First-principles data

According to GGA-PBEsol, the point defect Pb_{Sb} in Rb2SbF5 (Cmcm, No. 63) (1 in 4) has a total spin moment ms of the cell of 1 μ_B and a max. atomic spin moment ms of 0.156 μ_B. According to TASK, the point defect Sn_{Tl}[0] in TlSnCl3 (R3c, No. 161) (30-atom cell) has a total spin moment ms of the cell of 1 μ_B and a max. atomic spin moment ms of 0.365 μ_B. At the r²SCAN level, the point defect Cu_{i}[0] in Ag2MnGeS4 (I-4, No. 82) (32-atom cell) (remark: doubtful) shows a total spin moment ms of the cell of 0.333 μ_B and a max. atomic spin moment ms of 4.259 μ_B. According to r2SCAN+D3(BJ), the point defect W_{Hg} in wurtzite-stannite Cu2HgSiSe4 (1 in 4) has a total spin moment ms of the cell of 1.935 μ_B and a max. atomic spin moment ms of 1.050 μ_B. According to rVV10, the point defect Sb_{Nb} (site 2 of 2) in SnNb2MoS8 (P3m1, No. 156) (1 in 6) (remark: doubtful) has a total spin moment ms of the cell of 0.612 μ_B. At the r²SCAN level, the point defect Vac_{In}[0] (site 1 of 4) in In4AlP4Sb (Cm, No. 8) (30-atom cell) (remark: doubtful: the moment doesn't fit the electron count, so bands are partly filled on this k-mesh) shows a total spin moment ms of the cell of 1.667 μ_B and a max. atomic spin moment ms of 0.313 μ_B. According to DFT-LDA, the point defect Li_{Sn} in Cd3SnSe4 (I-42m, No. 121) (1 in 4) (remark: doubtful) has a total spin moment ms of the cell of 0.297 μ_B and a max. atomic spin moment ms of 0.052 μ_B. At the GGA-PBEsol level, the point defect N_{O} (site 1 of 2) in Sr2MnAsO6 (I4/m, No. 87) (1 in 24) shows a total spin moment ms of the cell of 15 μ_B and a max. atomic spin moment ms of 3.093 μ_B. According to r²SCAN, the point defect Co_{Zn} in kesterite Cu2ZnGeTe4 (1 in 4) has a total spin moment ms of the cell of 3 μ_B and a max. atomic spin moment ms of 2.203 μ_B. According to optPBE-vdW, vanadium replacing Cu (site 1 of 2) in kesterite-type Cu2ZnSnSe4 (1 in 8) (remark: doubtful: the moment doesn't fit the electron count, so bands are partly filled on this k-mesh) has a total spin moment ms of the cell of 2.604 μ_B and a max. atomic spin moment ms of 2.221 μ_B. According to r2SCAN+rVV10, the point defect N_{O} in Na3POS3 (Cmc21, No. 36) (1 in 4) has a total spin moment ms of the cell of 1 μ_B and a max. atomic spin moment ms of 0.491 μ_B. At the r²SCAN level, the point defect Ba_{K} (site 3 of 3) in K2SO3 (P-3m1, No. 164) (1 in 12) shows a total spin moment ms of the cell of 1 μ_B and a max. atomic spin moment ms of 0.158 μ_B. At the r²SCAN level, the point defect Vac_{Ti}[0] (5-fold site) in BaTi2AlO6 (Cm, No. 8) (30-atom cell) shows a total spin moment ms of the cell of 1 μ_B and a max. atomic spin moment ms of 0.378 μ_B. At the HSE level, the point defect Vac_{N}[0] (next to 4 Ta) in MgTa2N4 (Cmcm, No. 63) (42-atom cell) (remark: doubtful) shows a total spin moment ms of the cell of 0.500 μ_B and a max. atomic spin moment ms of 0.021 μ_B. According to GGA-PBEsol, the point defect Co_{Be} in B3 BeS (1 in 27) has a total spin moment ms of the cell of 3 μ_B and a max. atomic spin moment ms of 2.104 μ_B. At the SOGGA level, Hg substituting for Na in KNa2VO4 (I-42m) (1 in 8) shows a total spin moment ms of the cell of 1.001 μ_B and a max. atomic spin moment ms of 0.304 μ_B. At the LDA+U level, Co substituting for Ge in post-perovskite MgGeO3 (Cmcm) (1 in 6) shows a total spin moment ms of the cell of 3 μ_B and a max. atomic spin moment ms of 2.468 μ_B. According to r²SCAN, the point defect S_{Cl} in a sheet of CoO8Cl2 (1 in 6) has a total spin moment ms of the cell of 10 μ_B and a max. atomic spin moment ms of 2.758 μ_B. At the r²SCAN level, a neutral As interstitial in Cs2As3 (Fmmm) (30-atom cell) shows a total spin moment ms of the cell of 1 μ_B and a max. atomic spin moment ms of 0.141 μ_B. According to GGA-PBEsol, Lu substituting for Ti in geikielite (MgTiO3) (R-3) (1 in 8) has a total spin moment ms of the cell of 1 μ_B and a max. atomic spin moment ms of 0.103 μ_B. According to r²SCAN, a neutral O vacancy in Ba2CrNbO6 (Fm-3m) (40-atom cell) (remark: not the ground state) has a total spin moment ms of the cell of 12 μ_B and a max. atomic spin moment ms of 2.919 μ_B. According to r²SCAN, the point defect Co_{Ag} in AgZn2GaO4 (I-42m, No. 121) (1 in 4) (remark: doubtful: the moment doesn't fit the electron count, so bands are partly filled on this k-mesh) has a total spin moment ms of the cell of 2.949 μ_B and a max. atomic spin moment ms of 2.546 μ_B. At the HISS level, the point defect Vac_{Mn}[0] in ScMnAsO (P4/nmm, No. 129) (32-atom cell) (remark: doubtful) shows a total spin moment ms of the cell of 32.99 μ_B. At the TASK level, Cr substituting for Co in CoPtF6 (P-31c) (25% Cr) shows a total spin moment ms of the cell of 13 μ_B and a max. atomic spin moment ms of 3.168 μ_B.